First-principles data

1. Heusler Rh$_{2}$CuSn in Fm$\bar{3}$m, No. 225: r2SCAN+SOC calculated band gap 0.0 eV
2. TaCoNi in I4mm, No. 107, (100) face, thickness t = 4.7 Å: PBEsol+DMFT calculated band gap 0.0 eV
3. BaSrPtSi in R3m, No. 160, (11$\bar{2}$0) face, thickness t = 6.4 Å: DFT-PBEsol calculated band gap 0.0 eV
4. HfSn$_{2}$Se$_{6}$ in R$\bar{3}$, No. 148: mBEEF calculated band gap 0.7 eV